Simulation summary

1. the gas-phase protolysis Rh(C2H4)2Cp + HBr → Rh(C2H4)2Br + CpH: r²SCAN-D4//ωB97X-D3(BJ) (remark: the same calculation in ωB97M-V missed its lab check on activation energies; the saddle lies below the separated products) Δ‡H at 298 K (singlet PES, referenced to separated reactants) 58.8 kJ mol⁻¹
2. bilayer of BiTeBr (Te-Bi-Br from the bottom) on BiTeBr (Br-Bi-Te from the bottom) in AcB CaB stacking, stacking sequence read from the bottom up, capital letters denote anions: HSE06 on r²SCAN+rVV10 geometries (remark: not checked against measurements) theoretical band gap 1.8 eV